Calculated properties

Calculations on NpPtKS₃ (space group #63) with r2SCAN yield a band center ε_5f − E_F of occupied Np states of -0.85 eV, a S 3p orbital occupancy per atom of 4.5 and a band center ε_3p − E_F of occupied S states of -3.19 eV.
Calculations on HfTiAs2 (space group P-3m1) with r2SCAN yield a band center ε_4p − E_F of occupied As states of -3.79 eV.
With r2SCAN, we obtain for TaInCoSe₃ (space group #11) a band center ε_5d − E_F of occupied Ta states of -3.59 eV, a Se 4p orbital occupancy per atom of 4.5 and a band center ε_4p − E_F of occupied Se states of -4.18 eV.
Calculations on Zn₃AmP₃ (space group #63) with r2SCAN yield a band center ε_3p − E_F of occupied P states of -2.73 eV.
With r2SCAN, we obtain for Y₆C₂Se₂S (space group #12) a band center ε_3p − E_F of occupied S states of -5.22 eV.
Calculations on Y₈CAs₃Te₃ (space group #166) with r2SCAN+rVV10 yield a band center ε_4p − E_F of occupied As states of -3.16 eV, a Te 5s orbital occupancy per atom of 1.6, a band center ε_5s − E_F of occupied Te states of -12.43 eV, a Te 5p orbital occupancy per atom of 4.6 and a band center ε_5p − E_F of occupied Te states of -4.06 eV.
Calculations on La5Sb4Te (space group Immm) with r2SCAN+rVV10 yield a band center ε_5p − E_F of occupied Sb states of -2.19 eV, a Te 5s orbital occupancy per atom of 1.6, a band center ε_5s − E_F of occupied Te states of -11.94 eV, a Te 5p orbital occupancy per atom of 4.5 and a band center ε_5p − E_F of occupied Te states of -3.70 eV.
With r2SCAN+rVV10, we obtain for La₄SiTe₃ (space group #139) a band center ε_5s − E_F of occupied Te states of -12.08 eV, a Te 5p orbital occupancy per atom of 4.4 and a band center ε_5p − E_F of occupied Te states of -3.83 eV.
With r2SCAN, we obtain for CuErAs₂ (space group #129) a band center ε_4p − E_F of occupied As states of -3.37 eV.
With r2SCAN+rVV10, we obtain for Y8Te4Se3S (space group R-3m) a band center ε_4p − E_F of occupied Se states of -5.42 eV, a S 3p orbital occupancy per atom of 4.5 and a band center ε_3p − E_F of occupied S states of -5.78 eV.
Calculations on GaSc₂C (space group #15) with r2SCAN yield a band center ε_2p − E_F of occupied C states of -1.78 eV.
With r2SCAN+rVV10, we obtain for BiLa₂Sb₄ (space group #115) a band center ε_6p − E_F of occupied Bi states of -3.24 eV, a Sb 5s orbital occupancy per atom of 1.6, a band center ε_5s − E_F of occupied Sb states of -9.20 eV, a Sb 5p orbital occupancy per atom of 3.4 and a band center ε_5p − E_F of occupied Sb states of -2.56 eV.
With r2SCAN+rVV10, we obtain for La8As3PSe4 (space group R-3m) a band center ε_4p − E_F of occupied As states of -2.58 eV, a P 3p orbital occupancy per atom of 3.8, a band center ε_3p − E_F of occupied P states of -2.65 eV, a Se 4p orbital occupancy per atom of 4.5 and a band center ε_4p − E_F of occupied Se states of -4.20 eV.
With r2SCAN, we obtain for BiAg₅S₆ (space group #12) a band center ε_3p − E_F of occupied S states of -3.19 eV.
Calculations on SnSrRbSe₃ (space group #63) with r2SCAN+rVV10 yield a band center ε_4p − E_F of occupied Se states of -2.86 eV.
Calculations on La4AsP2Te (space group P2/m) with r2SCAN+rVV10 yield a band center ε_5p − E_F of occupied Te states of -3.57 eV.